compound  space group  case  functional  remark  result
corundum (alumina)  -  V_O–Ga_Al, charge -1, spin 1/2, about C1 symmetry, nucleus: Al with 5 O at 1.79 to 2.09 Å, 2.51 Å from the atom with the most spin  HSE06 hybrid DFT  the sign means little, as η is near 1  quadrupole coupling constant C_Q(²⁷Al) -5.43 MHz; asymmetry parameter η 0.93
fluorinated monoclinic HfO2(-111), with 18.3 F per nm², then modified (O replaced by 2 F: 2.3 per nm²)  -  recoil ejection of HfF2 from the surface, E_recoil = 10.04 eV applied to HfF2 as a whole along the outward surface normal, 5 Hf-F surface bonds, Hf 1.52 Å below the topmost atom, 1.31 nm² cell, 0 K, single trajectory, desorbing fragment = kicked atoms and any ligands dragged along, minus those lost  r2SCAN molecular dynamics  may be off, as the trajectory didn't conserve energy well  fragment magnetic moment from atomic-sphere integration, t = 20.04 fs 0.00 μ_B; fragment magnetic moment from atomic-sphere integration, t = 38.04 fs 0.00 μ_B; fragment magnetic moment from atomic-sphere integration, t = 59.04 fs 0.00 μ_B; fragment magnetic moment from atomic-sphere integration, t = 89.04 fs 0.00 μ_B; fragment magnetic moment from atomic-sphere integration, t = 130.93 fs 0.00 μ_B; fragment magnetic moment from atomic-sphere integration, t = 177.77 fs 0.00 μ_B
reactant complex of the gas-phase abstraction Cu(P(CH3)3)(acac) + OH → Cu(CH3C(O)CHC(CH2)O)(P(CH3)3) + H2O  -  doublet; acac: acetylacetonate  PBE0-D3(BJ)//ωB97X-D3(BJ)  not checked against measurements  relative enthalpy at 298 K (vs. separated reactants) -193.6 kJ mol⁻¹
zinc-blende ZnS  F-43m  Al_Zn–Ag_Zn, most stable configuration of each charge state  HSE06 hybrid DFT  not checked against measurements  Ω_rel at q = 0 7.2 Å³; min. slope of formation energy vs. (001) biaxial tensile strain across orientational variants of the defect, charge 0 -32 meV/%; upper bound over defect orientations of the formation energy change per unit tensile biaxial strain in the (001) plane, defect charge 0 -26 meV/%; strain derivative of the defect formation energy for uniaxial stress along [110] (tensile strain positive), charge state 0, minimum over defect orientations -17 meV/%; maximum ∂E_form/∂ε over orientations, uniaxial tension along [110] with lateral relaxation, charge state 0 -12 meV/%
the reaction NH3* + I* → NH2* + HI* on Mo/Si-terminated tetragonal MoSi2(110)  -  -  harmonic transition-state theory on optB88-vdW//rev-vdW-DF2  the same calculation in rev-vdW-DF2 missed its lab check on barriers  base-10 logarithm of the per-site forward rate constant in s⁻¹ at 200 °C and unit coverages -4.7; base-10 logarithm of the per-site forward rate constant in s⁻¹ at 300 °C and unit coverages -1.8; base-10 logarithm of the per-site forward rate constant in s⁻¹ at 400 °C and unit coverages 0.3; log10(k_rev/s⁻¹) at 300 °C, per site at unit coverages 9.1
hydroxylated monoclinic ZrO2(-111), with 4.5 bridging OH per nm²  -  O atom (bonded to C, and to Zr of the surface) of intact adsorbed tBuCOOH, coverage 0.75 per nm²  r2SCAN ΔSCF on r2SCAN+rVV10 geometries  its lab check passed, but had no case like this; at best metastable, as a reacted form is lower  O 1s binding energy (referenced to the vacuum level of the adsorbate-free surface, calibrated to one measured line) 537.14 eV; binding energy offset of the oxygen 1s photoemission peak from the substrate's own peak 2.48 eV; initial-state contribution to the O 1s core-level shift relative to the substrate peak 1.16 eV; final-state component of the O 1s CLS (referenced to the substrate line) 1.32 eV
2×1-reconstructed (100) face of silicon with each row consisting of identically oriented NH2–Si–Si–H dimers  -  band of the C-C stretch of CH3 bonded to C (mixed with the N-C stretch of CH2 bonded to C and N; the lower in wavenumber of 2 such; 2 modes per cell) at the reacting site after the step N-H* + Hf(NEtMe)4 → N-Hf(NEtMe)3* + HNEtMe, in-plane cell area of 1.2 nm²  GGA-PBEsol  the product may have lower forms  average length of the bonds undergoing the stretching vibration 1.526 Å
gaseous AlMe2(OiPr)  -  name: isopropoxodimethylaluminium (DMAI)  binary-encounter-Bethe (BEB) theory on Hartree-Fock orbitals with an ωB97M-V threshold  this method missed its lab check  maximum total ionisation cross section by electron impact 18.1 Å²
the gas-phase addition MoO2Br2 + SiCl(CH3)3 → MoO(Si(CH3)3(O))Br2Cl  -  -  ωB97M-V//ωB97X-D3(BJ)  not checked against measurements  ΔH‡(298 K) relative to separated reactants on the singlet surface 87.8 kJ mol⁻¹
low quartz (silica)  -  Zr_Si–S_O, total magnetic moment 0 μB for q = +2 and 1 μB for q = +1, metastable configuration at q = +1  DD-r2SCAN  it has rearranged away from the named sites; a lower electronic state was found; such values missed their lab check  relaxation energy in charge state +2, from the equilibrium geometry of charge state +1 3.30 eV; relaxation energy in charge state +1, from the equilibrium geometry of charge state +2 4.02 eV
dissociation of Al(CH3CH(CH2)CH3)2(Me-amd)* into Al(CH3CH(CH2)CH3)(Me-amd)* and CH3CH(CH2)CH3* on Al/Ru-terminated RuAl(110)  -  Me-amd: N,N'-dimethylacetamidinate  harmonic transition-state theory on r2SCAN+rVV10//rev-vdW-DF2  the same calculation in rev-vdW-DF2 missed its lab check on barriers; the slab's lower magnetic state isn't used  log10 of the rate constant of the forward reaction in s⁻¹ at 200 °C 6.6; log10 of the rate constant of the forward reaction in s⁻¹ at 300 °C 7.6; log10 of the rate constant of the forward reaction in s⁻¹ at 400 °C 8.3; log10(k_rev/s⁻¹) at 300 °C, per site at unit coverages 1.4; log10 of the reaction probability per gas-surface collision at 300 °C 0.0
O monovacancy close to the am-SiO2/beta-Ga2O3(-201) heterointerface  -  β-Ga2O3 side of interface 1, 1.7 Å deep, site bound to 3 Ga atoms  HSE06 hybrid DFT  one site in one model  spin-only total magnetic moment of the supercell, charge state +2 0.00 μ_B; d_min(Ga–Ga) across the vacancy, q = +2 3.39 Å
gaseous S(NMe2)2  -  name: bis(dimethylamido)sulfur  G0W0@ωB97X-D3(BJ)//ωB97X-D3(BJ)  not checked against measurements  binding energy of occupied level 16 counted down from the HOMO, degenerate levels counted once 20.8 eV; binding energy of occupied level 17 counted down from the HOMO, degenerate levels counted once 23.1 eV; binding energy of occupied level 18 counted down from the HOMO, degenerate levels counted once 23.1 eV; binding energy of occupied level 19 counted down from the HOMO, degenerate levels counted once 27.9 eV; binding energy of occupied level 20 counted down from the HOMO, degenerate levels counted once 29.0 eV
amorphous Ga-Zn oxide (Ga:Zn = 1:5)  -  O atom (bonded to 1 Ga and 3 Zn; 3.58 Å from the defect) at an O vacancy holding two H (charge +2; as one H on metal and a hydroxyl; the missing O was bonded to 2 Ga and 1 Zn; nearest metals Ga at 1.7 Å, Zn at 2.0 Å, Ga at 2.9 Å, Zn at 3.0 Å and Ga at 3.3 Å)  HSE06 on r2SCAN geometries  such values missed their lab check; a learned potential made the glass  C_Q(¹⁷O) 2.17 MHz
gaseous CuCp(PMe3)  -  name: (cyclopentadienyl)(trimethylphosphine)copper  binary-encounter-Bethe (BEB) theory on G0W0 levels//ωB97X-D3(BJ)  not checked against measurements  Maxwellian electron-impact ionization rate coefficient at T_e = 2 eV 1.5e-15 m³/s; Maxwellian electron-impact ionization rate coefficient at T_e = 3 eV 8.6e-15 m³/s; Maxwellian electron-impact ionization rate coefficient at T_e = 5 eV 4.5e-14 m³/s; Maxwellian electron-impact ionization rate coefficient at T_e = 10 eV 2.1e-13 m³/s
β-Ga2O3 (010) surface without adsorbates  -  Cl atom (bonded to 2 Ga of the surface) of reacted MoO2Cl2 (split into ClMoO2 (on Ga and O) and Cl (on Ga)), surface concentration Γ = 0.73 nm⁻²  HSE06 ΔSCF on r2SCAN+rVV10 geometries  not checked against measurements; the surface is metastable, as it has a lower form; other products may be lower  Cl 2p3/2 XPS chemical shift referenced to the Cl atom bonded to Mo in the free MoO2Cl2 molecule -1.26 eV
c-boron nitride  -  B_N defect, total magnetic moment 2 μB for q = 0 and 1 μB for q = -1  DD-r2SCAN  the spin is unsure; such values missed their lab check  relaxation energy in charge state 0, from the equilibrium geometry of charge state -1 0.78 eV; Huang–Rhys factor in charge state 0, starting from the geometry of charge state -1 6.9; ħω_eff, charge state q = 0, along the 0/-1 configuration coordinate 105 meV; relaxation energy in charge state -1, from the equilibrium geometry of charge state 0 0.85 eV; Huang–Rhys factor in charge state -1, starting from the geometry of charge state 0 6.8; ħω_eff, charge state q = -1, along the 0/-1 configuration coordinate 119 meV
the reaction cyclo[C(CHCH3)CH(O)CHCHCH]* → cyclo[C(CHCH2)CH(O)CHCHCH]* + H* on Rh(100)  -  -  harmonic transition-state theory on r2SCAN+rVV10//rev-vdW-DF2  the same calculation in rev-vdW-DF2 missed its lab check on barriers  log10 of the rate constant of the forward reaction in s⁻¹ at 200 °C 10.9; log10 of the rate constant of the forward reaction in s⁻¹ at 300 °C 11.2; log10 of the rate constant of the forward reaction in s⁻¹ at 400 °C 11.4; log10(k_rev/s⁻¹) at 300 °C, per site at unit coverages 6.5
bare GaAs(110)  -  etch step *AsH2 + *AsH → *As + AsH3(g) (AsH3 forming from AsH2 and a neighbouring AsH; once the site has reacted with 3 HBr), 1.35 nm² cell  RPBE//r2SCAN+rVV10  not checked against measurements; a better way to the gas may need less; the product's form varies between like surfaces  desorption energy E_des of the volatile product 0.27 eV
amorphous In-Ga-Zn oxide (In:Ga:Zn = 1:1:2)  -  In atom (bonded to 6 O; 3.78 Å from the defect) at an O vacancy holding one H (charge -1; as H on metal; the missing O was bonded to 1 In, 1 Ga and 2 Zn; nearest metals In at 2.0 Å, Zn at 2.0 Å, Zn at 2.1 Å, Ga at 2.2 Å and Zn at 3.4 Å)  r2SCAN meta-GGA  such values missed their lab check, which had only other elements; a learned potential made the glass; metals trap two of the electrons, and in HSE06 such forms are almost never as stable as charge +1  QCC C_Q for In-115 -164 MHz; electric field gradient asymmetry parameter 0.35
gaseous TeCl(NHMe)  -  name: chloro(methylamido)tellurium  G0W0@ωB97X-D3(BJ)//ωB97X-D3(BJ)  not checked against measurements  binding energy of occupied level 2 counted down from the HOMO, degenerate levels counted once 10.0 eV; binding energy of occupied level 3 counted down from the HOMO, degenerate levels counted once 11.3 eV; binding energy of occupied level 4 counted down from the HOMO, degenerate levels counted once 11.8 eV; binding energy of occupied level 5 counted down from the HOMO, degenerate levels counted once 12.3 eV; binding energy of occupied level 6 counted down from the HOMO, degenerate levels counted once 13.5 eV; binding energy of occupied level 7 counted down from the HOMO, degenerate levels counted once 14.8 eV
COOH* on PF3-precovered Ir(111), 2.9 PF3 nm⁻²  -  in-plane cell area 1.03 nm²  r2SCAN+rVV10//rev-vdW-DF2  the same calculation in rev-vdW-DF2 missed its lab check on clean surfaces  formation energy E_f with respect to gaseous H2O, CH4 and H2 1.01 eV; E_ads − E_ads(clean surface), positive if weaker -0.04 eV
an O vacancy near the interface of monoclinic ZrO2(001) on amorphous SiO2  -  0.5 Å into the monoclinic ZrO2 from interface 2, at a site bonded to 1 Si + 2 Zr  r2SCAN meta-GGA  one site in one model; shallow levels aren't counted; a nearby site is lower; a lower state of another sort isn't counted  thermodynamically stable charge state at E_F = E_VBM of monoclinic ZrO2 2 e; q_stable (E_F at CBM of m-ZrO2) 0.00 e
Y atom migration along the coincidence-matched Rh(111)/TiN(111) heterointerface with Ti-terminated TiN  -  16:13 coincidence cell, rotation angle 13.9°, TiN strained by -0.4% and -0.4%  RPBE  the same calculation in r2SCAN missed its lab check; an idealized interface  energy of the segregated solute minus that at its most stable site in bulk Rh -0.28 eV
non-crystalline Ga-Zn oxide of metal composition Ga:Zn = 2:1  -  Zn atom (bonded to 4 O; 2.44 Å from the defect) at interstitial H (charge +1; as a hydroxyl; nearest metals Zn at 2.4 Å, Zn at 2.5 Å, Ga at 2.6 Å, Zn at 2.7 Å and Ga at 3.0 Å)  r2SCAN meta-GGA  such values missed their lab check; a learned potential made the glass; includes a lasting rearrangement of the glass  ⁶⁷Zn NMR quadrupolar coupling parameter C_Q 23.3 MHz; electric field gradient asymmetry parameter 0.89
gaseous HfF4(NCMe)  -  name: (acetonitrile)tetrafluorohafnium  CCSD(T)//ωB97X-D3(BJ)  not checked against measurements  vertical ionization energy 13.75 eV; adiabatic ionization potential with rearrangement of the cation 11.39 eV
gas-phase ligand exchange between Rh(hfac)(CO)2 and AlCl3 yielding RhCl(CO)2 and Al(hfac)Cl2  -  hfac: hexafluoroacetylacetonate  transition-state theory with Eckart tunneling on PBE0-D3(BJ)//ωB97X-D3(BJ)  not checked against measurements; in ωB97M-V at 300 °C it's limited by collisions, so only an upper bound; overstated, as the saddle lies below the reactants; the pair may be trapped as a complex  log10 of the bimolecular rate constant in cm³/(molecule·s) at 100 °C (high-pressure limit) -9.7; log10 of the bimolecular rate constant in cm³/(molecule·s) at 200 °C (high-pressure limit) -9.6; log10 of the bimolecular rate constant in cm³/(molecule·s) at 300 °C (high-pressure limit) -9.9; log10 of the bimolecular rate constant in cm³/(molecule·s) at 400 °C (high-pressure limit) -10.6
bare w-ZnO(10-10)  -  F atom (bonded to Zn of the surface) of reacted NF3 (split into FN (on O) and 2 × F (on Zn)), surface concentration Γ = 0.75 nm⁻²  r2SCAN ΔSCF on r2SCAN+rVV10 geometries  not checked against measurements; other products may be lower  initial-state term of ΔE_B(F 1s) relative to F attached to N in NF3 gas -4.35 eV
RuCl2(CO)3 + CH3OH → Ru(CH3O)Cl(CO)3 + HCl protolysis transition state in the gas phase  -  along the singlet reaction coordinate  ωB97X-V  -  magnitude of the imaginary vibrational frequency 235 cm⁻¹; net Hirshfeld charge on the first reactant moiety 0.20 e
C-doped GaSb (F-43m, 6.25% of Sb sites substituted, 1.1×10²¹ cm⁻³)  -  periodic doping, neutral charge state, lattice vectors held at pristine r2SCAN+rVV10 values, SOC off  HSE06 on r2SCAN geometries  not checked against measurements  ΔE of the lowest split CBM level (doped minus undoped) -0.445 eV; spectral weight of the lowest level of the split conduction band edge 81 %; shift of the second-lowest split CBM level upon doping 1.526 eV; spectral weight of the first excited sublevel of the split conduction band minimum (CBM) 10 %
HfZrO4  Pc  N on O's site next to Y on Hf's site, polar orthorhombic phase, Hf and Zr in alternate (001) planes, charge +3, spin 1/2, on the O site with 2 Hf and 1 Zr at a mean 2.11 Å, about C1 symmetry, nucleus: Zr with 6 O at 1.99 to 2.24 Å and 1 N at 2.26 Å, 2.26 Å from the atom with the most spin  DD-PBE0 on HSE06 geometries  the isotropic part lacks core polarization  b(⁹¹Zr) (axial hf coupling, A∥ = a + 2b) -5.63 MHz
hydrogen interstitial (H_i) in amorphous In-Al oxide with In:Al = 2:1  -  -  HSE06 (relaxed in HSE06)  a learned potential made the glass; probably too shallow; leaves out levels buried in the valence band  standard deviation among sites of the filled Kohn-Sham level of hydrogen, charge state -1 0.19 eV